Calculated properties

* MgAgCl3 (No. 162): PBEsol mean electron effective mass 0.42 m_e